DFT results

Task: estimate the DFT-PBEsol result for cubic LuGa3 in Pm-3m.
Answer: Fermi velocity averaged over the Fermi surface 7.909 10⁵ m/s